| Compound | Case | Functional | Remark | Core-level N 1s binding-energy shift (relative to N bonded to 2 C and Hf in gaseous Hf(NEt2)4) [eV] |
|---|---|---|---|---|
| hydroxylated monoclinic HfO2(-111) surface (2.3 terminal OH/nm², 2.3 bridging OH/nm²) | N atom (in C8H21HfN2O; bonded to 2 C and Hf) of the adsorbed product of the step O-Hf(NEt2)3* + H2O → O-Hf(NEt2)2(OH)* + HNEt2 (earlier: Hf(NEt2)4 binds at O-H and loses NEt2 as HNEt2), at a coverage of 0.76/nm² | HSE06 ΔSCF on r²SCAN+rVV10 geometries | not checked against measurements; the product may have lower forms | 0.01 |